At the HSE06 hybrid DFT level, the (11-20) LaKS2 surface (space group R-3m) (d_slab = 6.4 Å) shows a mean nearest-neighbour (NN) spacing of 2.881 angstrom, a separation of the film's two opposite outermost atomic planes of 4.324 angstrom and a minimum distance between any two atoms of 2.729 angstrom.

At the HSE06 hybrid DFT level, the (100) surface of MnAg3Se4 (space group I-42m) (5.8 Å film) shows a largest local magnetic moment (spin contribution) of 3.622 μB.

At the HSE06 hybrid DFT level, an As-on-N substitution (site 1 of 4) in In7ScN8 (space group C2/m) (1 of 16 replaced) shows an energy of substitution of 3.0 eV.

At the vdW-DF2 level, a P-on-O substitution (3-fold site) in fergusonite TaGdO4 (space group C2/c) (1 of 16 replaced) shows a net spin magnetic moment per cell of 29 μB and a largest local magnetic moment (spin contribution) of 6.795 μB.

At the r2SCAN+SOC level, the (110) BiPd2 surface (space group Cmc2_1) (d_slab = 10.1 Å) shows a density of states N(E) averaged over approximately EF ± 0.2 eV of 0.510 states/eV per atom.

At the r2SCAN meta-GGA level, Pd7Nb (space group Fmmm) shows a calculated electronic band gap of 0.0 eV.

At the PET-OMAD-S (machine-learned potential) level, the (110) Al2MoW surface (space group P4mm) (d_slab = 11.4 Å) shows a surface energy of 2.2 J/m².

At the r2SCAN+D3(BJ) level, AuCuO2 (space group P2_1/m) shows a volume of 13 Å3/atom.